DFT results

Compound & Symmetry & Case & Method & Result \\
\hline
C14 Al$_{2}$Hf & - & (10-10) slab, t$_{film}$ = 9.1 Å & GGA-PBEsol & work function Φ 4.0 eV \\
ordered Mg$_{2}$Si$_{0.5}$Ge$_{0.5}$ & R-3m, No. 166 & - & GGA-PBE & volume 22 Å^3/atom \\